Simulation summary

According to r²SCAN, fcc Rh Σ9 (221)[1-10] symmetrical tilt grain boundary with Ni impurity (most stable site, one solute atom per 0.87 nm²) has a solute-to-nearest-Rh distance for the Ni solute of 2.59 Å, a Bader charge on the Ni solute atom of 0.24 e, a magnetic moment of the Ni solute (Hirshfeld) of 0.74 μ_B and a Ni solute Voronoi volume of 13.2 Å3.